Calculated properties

Na2SnCl6 (sodium tin chloride) (space group No. 225) | GGA-PBEsol | m_e*: 0.40 m_e
VCr2InB4 (vanadium chromium indium boride) (space group No. 47) | N12 | mean density of states in a window of roughly ±0.2 eV centred on E_F: 0.577 states/eV per atom
Ag2CdSnSe4 (silver cadmium tin selenide) (space group No. 39) | HSE | calculated electronic band gap: 0.00 eV
Ru-Cu compound Ru2Cu3 (space group No. 166) | GGA-PBEsol | bulk modulus B_0: 214 GPa